{"compound": "β-Si3N4(0001) with 6.0 OH and 6.0 NH per nm², carrying the product of O-H* + Mo(NMe2)4 → O-Mo(NMe2)3* + HNMe2", "system": "H2 adsorbed, in-plane cell area 1.50 nm²", "method": "r2SCAN+rVV10", "remark": "a bond of the adsorbed molecule is much longer than in the gas; the precursor's own reaction is doubtful; the slab has a lower form", "shortest distance from the molecule's H to the surface's Mo [Å]": 1.74, "elongation of the molecule's most stretched H-H bond on adsorption [%]": 25, "net Bader charge of the adsorbed molecule [e]": -0.17}
{"compound": "(0001) facet of hexagonal La₂O₃ bearing 10.0 hydroxyl (OH) groups per square nanometer", "system": "reaction MoF6 → MoF5* + F*, in-plane cell area 1.20 nm²", "method": "r2SCAN+rVV10", "remark": "other bonds change too; the slab has a lower form; the surface has many forms, and lower ones may exist", "length of the new Mo-O bond in the product [Å]": 1.73, "length of the new F-La bond in the product [Å]": 2.69}
{"compound": "amorphous SiO₂ with 4.1 OH per 100 Å² of surface", "system": "reaction O-[C3H9Si]* + SiH2I2 → O-SiH2I* + [C3H9Si]I at a full inhibitor layer of (dimethylamino)trimethylsilane (bound by SiMe3(NMe2) + H* → SiC3H9* + C2H7N; 2.8 per nm²), in-plane cell area 1.45 nm²", "method": "rev-vdW-DF2//r2SCAN+rVV10", "remark": "not checked against measurements; one patch of a glass that a learned potential made; the slab has a lower form", "transition-state energy (relative to the separated reactants) [eV]": 1.87, "activation barrier (from the adsorbed state) [eV]": 2.26, "reaction energy (from the separated reactants to the adsorbed products) [eV]": 0.13, "reaction energy (from the separated reactants to the separated products) [eV]": 0.20}
{"compound": "OH-terminated wz-CoO(0001), 5.7 bridge-bonded OH per nm², a model for cobalt's native oxide", "system": "tetrakis(dimethylamido)hafnium adsorbed on a full inhibitor layer of 3-hexyne (bound by hexyne + H* → C6H11*; 2.8 per nm²), 1.40 nm² supercell, gas pressure 10 Pa", "method": "transition-state theory on rev-vdW-DF2//r2SCAN+rVV10", "remark": "not checked against measurements; this method nearly closes the oxide's gap; with estimated vibrations", "log10 of the equilibrium fractional coverage by the intact molecule, ignoring reactions (250 °C)": -11.4}
{"compound": "amorphous HfO₂ with 6.7 OH per 100 Å² of surface", "system": "reaction O-H* + HfCl4 → O-HfCl3* + HCl at a full inhibitor layer of pinacolborane (bound by HBpin + H* → BC6H12O2* + H2; 3.3 per nm²), 1.19 nm² supercell, gas pressure 10 Pa", "method": "transition-state theory on ωB97M-V//r2SCAN+rVV10", "remark": "not checked against measurements; from a constrained structure, not a true saddle; one patch of a glass that a learned potential made; the true top may be higher; with estimated vibrations", "log10 of the rate constant of the reaction from the adsorbed state in s⁻¹ (250 °C)": -4.0}
{"compound": "bare Ru(0001) slab", "system": "reaction Ir(MeCp)(chd) → C12H14Ir* + H* (by C-H scission; Ir(MeCp)(chd) = (1,3-cyclohexadiene)(methylcyclopentadienyl)iridium), in-plane cell area 1.01 nm²", "method": "RPBE//r2SCAN+rVV10", "remark": "r2SCAN+rVV10 missed its lab check on barriers; a higher saddle may lie on the way; crowded by its periodic images", "transition-state energy (relative to the separated reactants) [eV]": 0.63}
{"compound": "clean Ru(0001) versus clean amorphous HfO₂", "system": "initial uptake of bis(cyclopentadienyl)ruthenium with no inhibitor, precursor partial pressure 10 Pa", "method": "transition-state theory on rev-vdW-DF2//r2SCAN+rVV10 (no better than guessing on published processes)", "remark": "this method missed its lab check on sticking probabilities; first steps on ideal surfaces, not a film's selectivity; one patch of a glass that a learned potential made; this approach missed its lab check on selectivity; uptake on Ru(0001) may be too high; uptake on bare HfO2 is rough", "log10 of the uptake rate on Ru(0001) over that on bare HfO2 (150 °C)": 15.5, "log10 of the uptake rate on Ru(0001) over that on bare HfO2 (250 °C)": 14.1}
{"compound": "bare W(110) slab", "system": "reaction Mo(NtBu)2(NMe2)2 → Mo(NtBu)2(NMe2)* + NMe2* (Mo(NtBu)2(NMe2)2 = bis(tert-butylimido)bis(dimethylamido)molybdenum) at a full inhibitor layer of aniline (bound by aniline → C6H6N* + ½ H2; 2.7 per nm²), in-plane cell area 1.48 nm²", "method": "rev-vdW-DF2//r2SCAN+rVV10", "remark": "not checked against measurements", "transition-state energy (relative to the separated reactants) [eV]": 1.66, "activation barrier (from the adsorbed state) [eV]": 2.57, "shift of the transition-state energy by the inhibitor (inhibited less uninhibited surface, each at its best site) [eV]": 6.41, "reaction energy (from the separated reactants to the adsorbed products) [eV]": -0.04}
{"compound": "O-precovered Mo(110) (θ = 0.5 ML, threefold hollows, 2×1 structure)", "system": "MoCl5 adsorbed, in-plane cell area 1.12 nm²", "method": "transition-state theory on optB88-vdW//r2SCAN+rVV10", "remark": "not checked against measurements; includes a rearrangement of the surface; the adsorbed molecule has a nearly broken bond", "Arrhenius activation energy of molecular desorption (250 °C) [eV]": 2.66, "log10 of the rate constant of molecular desorption in s⁻¹ (150 °C)": -13.9, "log10 of the rate constant of molecular desorption in s⁻¹ (250 °C)": -7.9, "log10 of the rate constant of molecular desorption in s⁻¹ (350 °C)": -3.8, "log10 of the rate constant of molecular desorption in s⁻¹ (450 °C)": -0.8}
{"compound": "amorphous Al₂O₃ with 7.2 OH per 100 Å² of surface", "system": "reaction O-H* + ZnEt2 → O-ZnEt* + C2H6 (ZnEt2 = diethylzinc) at a full inhibitor layer of aniline (bound by aniline + OH* → C6H6N* + H2O; 4.5 per nm²), less one molecule per cell,, 1.11 nm² supercell, gas pressure 10 Pa", "method": "transition-state theory on HSE06-D3(BJ)//r2SCAN+rVV10", "remark": "not checked against measurements; crowded by its periodic images; one patch of a glass that a learned potential made; the slab has a lower form; with estimated vibrations", "log10 of the net rate per site in s⁻¹, ignoring competing reactions (150 °C)": -5.2, "log10 of the net rate per site in s⁻¹, ignoring competing reactions (250 °C)": -4.6, "log10 of the net rate per site in s⁻¹, ignoring competing reactions (350 °C)": -4.2}
{"compound": "bare Cu(111) slab", "system": "reaction [C6H5N]H* + AlH3(NMe3) → [C6H5N]AlH2(NMe3)* + H2 (AlH3(NMe3) = trihydrido(trimethylamine)aluminium) at a full inhibitor layer of aniline (bound by aniline → C6H6N* + ½ H2; 5.4 per nm²), 1.48 nm² supercell, gas pressure 10 Pa", "method": "transition-state theory on rev-vdW-DF2//r2SCAN+rVV10", "remark": "not checked against measurements; from a constrained structure, not a true saddle; the final products' energy is unknown; with estimated vibrations", "log10 of the net rate per site in s⁻¹, ignoring competing reactions (150 °C)": -50.0, "log10 of the net rate per site in s⁻¹, ignoring competing reactions (250 °C)": -40.4, "log10 of the net rate per site in s⁻¹, ignoring competing reactions (350 °C)": -33.9}
{"compound": "bare Cu(111) as against amorphous SiO₂ with 4.1 × 10¹⁴ OH/cm²", "system": "initial uptake of (cyclopentadienyl)trimethoxohafnium with no inhibitor, precursor partial pressure 10 Pa", "method": "transition-state theory on optB88-vdW//r2SCAN+rVV10 (no better than guessing on published processes)", "remark": "r2SCAN+rVV10 missed its lab check on sticking probabilities; first steps on ideal surfaces, not a film's selectivity; one patch of a glass that a learned potential made; the slab has a lower form; this approach missed its lab check on selectivity", "log10 of the uptake rate on Cu(111) over that on SiO2 (250 °C)": -6.0}
{"compound": "ZnO(0001) (wurtzite, hydroxylated, bridging OH 5.6/nm²)", "system": "reaction O-H* + Ru(EtCp)2 → O-Ru(EtCp)* + EtCpH (Ru(EtCp)2 = bis(ethylcyclopentadienyl)ruthenium) at a full inhibitor layer of (dimethylamino)trimethylsilane (bound by SiMe3(NMe2) + H* → SiC3H9* + C2H7N; 2.8 per nm²), less one molecule per cell,, 1.44 nm² supercell, gas pressure 10 Pa", "method": "transition-state theory on HSE06-D3(BJ)//r2SCAN+rVV10", "remark": "not checked against measurements; an unconfirmed saddle; the polar slab has an unscreened field; with estimated vibrations", "Arrhenius activation energy of the reaction from the adsorbed state (250 °C) [eV]": 2.60, "log10 of the rate constant of the reaction from the adsorbed state in s⁻¹ (250 °C)": -12.1, "log10 of the reverse rate constant in s⁻¹ (250 °C)": 10.1, "log10 of the reaction probability per collision (250 °C)": -21.0}
{"compound": "AlN(0001), with NH2 on three in four of the top Al atoms and NH3 on the rest, carrying the product of N-H* + Ru(dmpd)2 → N-Ru(dmpd)* + Hdmpd", "system": "reaction Ru(dmpd)* + H2 → RuH* + Hdmpd, 1.00 nm² supercell, gas pressure 10 Pa", "method": "transition-state theory on r2SCAN+rVV10", "remark": "not checked against measurements; a structure isn't fully relaxed; the polar slab has an unscreened field; the precursor's own reaction is doubtful; the reference surface relaxed to a lower form", "Arrhenius activation energy of desorption of the gaseous product (250 °C) [eV]": 2.65, "log10 of the prefactor of desorption of the gaseous product in s⁻¹ (250 °C)": 19.4, "log10 of the rate constant of desorption of the gaseous product in s⁻¹ (250 °C)": -6.2}
{"compound": "bare (100) face of TiN", "system": "reaction [C12H28NSi]* + Ru(EtCp)2 → EtCp* + [C12H28NSi]Ru(EtCp)* (Ru(EtCp)2 = bis(ethylcyclopentadienyl)ruthenium) at a full inhibitor layer of (dimethylamino)dimethyl(octyl)silane (bound by SiMe2(nOct)(NMe2) → SiC12H28N* + ½ H2; 1.1 per nm²), in-plane cell area 1.78 nm²", "method": "optB88-vdW//r2SCAN+rVV10", "remark": "not checked against measurements; from a constrained structure, not a true saddle", "transition-state energy (relative to the separated reactants) [eV]": 4.50}
{"compound": "NiSi(010) (bare, space group Pnma, shortest axis b)", "system": "reaction Ru(EtCp)2 → C14H17Ru* + H* (by C-H scission; Ru(EtCp)2 = bis(ethylcyclopentadienyl)ruthenium) at a full inhibitor layer of aniline (bound by aniline → C6H6N* + H*; 2.7 per nm²), 1.13 nm² supercell, gas pressure 10 Pa", "method": "transition-state theory on r2SCAN+rVV10", "remark": "not checked against measurements; from a constrained structure, not a true saddle; the slab has a lower form; the top may be a constrained point on the way into the layer; with estimated vibrations", "Arrhenius activation energy of the reaction from the adsorbed state (250 °C) [eV]": 1.62, "log10 of the prefactor of the reaction from the adsorbed state in s⁻¹ (250 °C)": 13.0, "log10 of the rate constant of the reaction from the adsorbed state in s⁻¹ (250 °C)": -2.6, "log10 of the reverse rate constant in s⁻¹ (250 °C)": -2.9, "log10 of the reaction probability per collision (250 °C)": -12.5}